First-principles data

According to scalar-relativistic LDA, an isolated pair of neutral Al and Cu atoms (lowest electronic state found, relative to the separate atoms) (remark: not checked against measurements) has an E_int at R = 1.1 Å of 32.30 eV, an E_int at R = 1.2 Å of 20.10 eV, an E_int at R = 1.3 Å of 12.37 eV, an E_int at R = 1.4 Å of 7.149 eV, an E_int at R = 1.5 Å of 3.618 eV and an E_int at R = 1.6 Å of 1.199 eV.

At the scalar-relativistic r²SCAN level, an isolated pair of neutral H and F atoms (lowest electronic state found, relative to the separate atoms) (remark: not checked against measurements) shows an E_int at R = 0.25 Å of 150.1 eV, an E_int at R = 0.3 Å of 94.96 eV, an E_int at R = 0.35 Å of 60.21 eV, an E_int at R = 0.4 Å of 37.68 eV, an E_int at R = 0.45 Å of 22.80 eV and an E_int at R = 0.5 Å of 12.85 eV.

At the scalar-relativistic Hartree-Fock level, the Se + Ta system (two neutral atoms in free space) (lowest electronic state found, relative to the separate atoms) (remark: not checked against measurements) shows an E_int at R = 0.8 Å of 502.9 eV and an E_int at R = 0.9 Å of 311.4 eV.

According to scalar-relativistic MP2, the Ti + Mn system (two neutral atoms in free space) (lowest electronic state found, relative to the separate atoms) (remark: not checked against measurements; less sure, as one determinant describes the pair poorly; far from CCSD(T), as second order isn't enough) has an E_int at R = 1.3 Å of -1.810 eV, an E_int at R = 1.4 Å of -6.017 eV, an E_int at R = 1.6 Å of 2.672 eV and an E_int at R = 1.8 Å of 1.965 eV.